{"formula": "O-deficient orthorhombic Pca2_1 Hf0.5Zr0.5O2 with uncompensated vacancies on 1.56% of the O sites", "case": "film orientation (001), biaxial strain 0%, alloy model: one Hf16Zr16O63 SQS, domain state: single, tensor axes: 1 = long axis, 3 = P direction from the fluorite reference", "xc": "PBEsol", "remark": "not checked against measurements", "effective piezoelectric coefficient d33,f of a clamped film along the film normal [pm/V]": -4.49}
{"formula": "wurtzite GaN doped with 16.7% Y on the cation sites", "case": "(0001) monodomain film, in-plane biaxial strain -2%, a single quasi-random Ga40Y8N48 configuration", "xc": "PBEsol", "remark": "the same calculation in r2SCAN+rVV10 missed its lab check", "effective piezoelectric coefficient d33,f of a clamped film along the film normal [pm/V]": 2.87}
{"formula": "polar orthorhombic (Pca21) ZrO2", "case": "(011) film at +1% biaxial strain, single domain, axis 1 the long one and 3 along the polarization as counted from fluorite", "xc": "r²SCAN", "remark": "not checked against measurements", "effective piezoelectric coefficient d33,f of a clamped film along the film normal [pm/V]": -2.58}
{"formula": "vacancy-compensated, anion-doped Pca2₁ ZrO2 with N on 3.12% of anion sites and 1.56% of O sites empty", "case": "monodomain (001) film under 0% biaxial epitaxial strain, Zr32O61N2 cell, long axis along 1, polarization (relative to fluorite) along 3", "xc": "LDA", "remark": "not checked against measurements", "effective piezoelectric coefficient d33,f of a clamped film along the film normal [pm/V]": -3.59}
{"formula": "wurtzite AlN doped with 16.7% Y on the cation sites", "case": "(0001) monodomain film, in-plane biaxial strain +3%, a single quasi-random Al40Y8N48 configuration", "xc": "LDA", "remark": "the same calculation in r2SCAN+rVV10 missed its lab check", "effective piezoelectric coefficient d33,f of a clamped film along the film normal [pm/V]": 11.61}
{"formula": "polar Pca2₁ phase of HfO2 with 6.25 cat.% La and compensating vacancies on 1.56% of O sites", "case": "film orientation (001), biaxial strain -2%, alloy model: one Hf30La2O63 SQS, domain state: single, tensor axes: 1 = long axis, 3 = P direction from the fluorite reference", "xc": "r2SCAN+rVV10", "remark": "not checked against measurements", "effective piezoelectric coefficient d33,f of a clamped film along the film normal [pm/V]": -2.21}
{"formula": "wurtzite Al0.67Sc0.33N doped with 16.7% Y on the cation sites", "case": "(0001) monodomain film, in-plane biaxial strain +2%, a single quasi-random Al24Sc16Y8N48 configuration", "xc": "PBEsol", "remark": "the same calculation in r2SCAN+rVV10 missed its lab check", "effective piezoelectric coefficient d33,f of a clamped film along the film normal [pm/V]": 31.79}
{"formula": "wurtzite Al0.67Sc0.33N with Y on 8.33% of the cation sites", "case": "(0001) film at -2% biaxial strain, one quasi-random Al28Sc16Y4N48 cell, single domain", "xc": "r2SCAN+rVV10", "remark": "this method missed its lab check", "effective piezoelectric coefficient d33,f of a clamped film along the film normal [pm/V]": 8.40}
{"formula": "wurtzite GaN doped with 33.3% Y on the cation sites", "case": "(0001) monodomain film, in-plane biaxial strain 0%, a single quasi-random Ga32Y16N48 configuration", "xc": "r2SCAN+rVV10", "remark": "this method missed its lab check", "effective piezoelectric coefficient d33,f of a clamped film along the film normal [pm/V]": 8.72}
{"formula": "wurtzite ZnO doped with 33.3% Sr on the cation sites", "case": "no applied stress, one SQS realization with cell contents Zn32Sr16O48, uniformly poled (one domain)", "xc": "r2SCAN+rVV10", "remark": "this method missed its lab check; linear only in small strains", "effective piezoelectric coefficient d33,f of a clamped film along c [pm/V]": 9.29}
{"formula": "polar orthorhombic Hf0.5Zr0.5O2 with Ce substituting for 12.5% of the cations", "case": "film orientation (111), biaxial strain -2%, alloy model: one Hf14Zr14Ce4O64 SQS, domain state: single, tensor axes: 1 = long axis, 3 = P direction from the fluorite reference", "xc": "PBEsol", "remark": "not checked against measurements", "effective piezoelectric coefficient d33,f of a clamped film along the film normal [pm/V]": -3.99}
{"formula": "wurtzite Al0.75Sc0.25N with Y on 8.33% of the cation sites", "case": "(0001) film at -2% biaxial strain, one quasi-random Al32Sc12Y4N48 cell, single domain", "xc": "r2SCAN+rVV10", "remark": "this method missed its lab check", "effective piezoelectric coefficient d33,f of a clamped film along the film normal [pm/V]": 7.11}